DFT results

With r2SCAN, we obtain for Nb2Ru3Sn2 [R3m] a heat capacity per unit mass at constant volume and 298 K of 0.225 J/g·K.

Calculations on Tl2Sr3I8 [C2/m] with r2SCAN+rVV10 yield a heat capacity per unit mass at constant volume and 298 K of 0.190 J/g·K.

Calculations on In2AlVO6 [R3] with r2SCAN+U yield a heat capacity per unit mass at constant volume and 298 K of 0.465 J/g·K.

With r2SCAN+rVV10, we obtain for spinel Lu2CdSe4 a heat capacity per unit mass at constant volume and 298 K of 0.216 J/g·K.

With r2SCAN, we obtain for TlFeS2 [C2/m] a heat capacity per unit mass at constant volume and 298 K of 0.283 J/g·K.

Calculations on LaRh(BO3)2 [R-3] with r2SCAN yield a heat capacity per unit mass at constant volume and 298 K of 0.441 J/g·K.

Calculations on Mg2CdSeS2 [Cmc2_1] with r2SCAN+rVV10 yield a heat capacity per unit mass at constant volume and 298 K of 0.445 J/g·K.

With r2SCAN, we obtain for MgGe(BO3)2 [R-3] a heat capacity per unit mass at constant volume and 298 K of 0.684 J/g·K.

Calculations on BaCo3O6 [C2/m] with r2SCAN+U yield a heat capacity per unit mass at constant volume and 298 K of 0.429 J/g·K.

Calculations on BaTe3O7 [P2_1/c] with r2SCAN yield a heat capacity per unit mass at constant volume and 298 K of 0.346 J/g·K.

Calculations on La2SeSF2 [P4mm] with r2SCAN yield a heat capacity per unit mass at constant volume and 298 K of 0.327 J/g·K.

Calculations on Ca2YAgS4 [P2/m] with r2SCAN yield a heat capacity per unit mass at constant volume and 298 K of 0.459 J/g·K.